How well do first-principles methods describe Dy3Ru4Al12 (P63/mmc)?

Density
- measured: 6.3 g/cm³ (Gd3Ru4Al12 type, single crystal, 298 K)
- calculated, DFT (r2SCAN): 6.39 g/cm³